[PET-OMAD-S (machine-learned potential)] HfCo2Si2 (I4/mmm, No. 139), Li at the Hf position (LiHf), 1 in 5: substitutional energy = 2.22 eV
[r²SCAN] Ti2Al2GeO9 (C2/m, No. 12), H at the O position (HO) (site 3 of 7), 1 in 18: lattice constant a = 14.85 Å, lattice constant b = 5.473 Å, c-axis length = 8.060 Å, ⟨d⟩ from the doped site to its 2 NNs = 1.976 Å, volume change per atom = 9.090 %